Crystal & Symmetry & Functional & Result \\
\hline
Cu2ZnPbS4 & I-42m, tetragonal & r²SCAN & lowest optical phonon frequency at Γ (imaginary shown as negative) 69.75 cm^-1 \\
Mg4LiAg2 & R-3m & SevenNet-0 (machine-learned potential) & formation energy per atom -0.15 eV atom⁻¹ \\